Calculated properties

According to r2SCAN+SOC, Hf5ZrAuSn [Pmm2] has an average DOS within approximately ±0.4 eV of the Fermi level of 0.769 states/eV per atom. According to BEEF-vdW, Sn5GeAs6 [Cm] has an atomic volume of 30 Å^3/atom. According to HSE, Ti5Ni3 [P4/mmm] (on the lattice of Ti5Ir3) has an average DOS within approximately ±0.2 eV of the Fermi level of 0.618 states/eV per atom. At the r²SCAN level, PdAu2Ga [Fmmm] shows a unit-cell parameter a of 7.781 Å, a cell length b of 7.955 Å, a c of 8.424 Å, a volumetric mass density of 14.52 g cm⁻³ and an average nearest-neighbor distance of 2.608 Å. At the r²SCAN level, Fr2LuAgI2Br4 [I4/mmm] shows a volumetric mass density of 5.651 g cm⁻³, an average nearest-neighbor distance of 3.043 Å, a unit-cell parameter a of 8.056 Å, a c of 11.79 Å, a mean separation ⟨d⟩ between bromine and its 2 closest neighbors of 2.848 Å and a mean separation ⟨d⟩ between iodine and its 2 closest neighbors of 2.949 Å. According to HSE, K2B2ZrO6 [R-3m] has a computed energy gap of 5.4 eV. At the MACE-MPA-0+D3(BJ) (machine-learned potential) level, AgNCO [Cmcm] (remark: doubtful: it relaxed to a cell whose proportions differ from the given one's by over 8%) shows a ΔH_f of 0.3 eV per atom. At the HSEsol level, CaReF6 [R-3] shows an atomic volume of 18 Å^3/atom. At the r²SCAN level, Sc3WRu4 [P4/mmm] shows a volumetric mass density of 9.436 g cm⁻³, an average nearest-neighbor distance of 2.693 Å, a unit-cell parameter a of 3.148 Å, a c of 12.84 Å and a mean bond length between the W site and its 8 nearest neighbours of 2.670 Å. According to r²SCAN, Ba2LaTaO6 [R-3] has a unit-cell parameter a of 6.156 Å, a c of 14.80 Å, a volumetric mass density of 7.079 g cm⁻³ and an average nearest-neighbor distance of 2.184 Å. According to PET-OMat-S (machine-learned potential), CuNi5B6 [Cm] has a lowest zone-centre optic mode frequency (negative when imaginary) of 146.1 cm⁻¹. According to r²SCAN, Cs2Pt3Se4 [Fmmm] has an atomic volume of 30 Å^3/atom.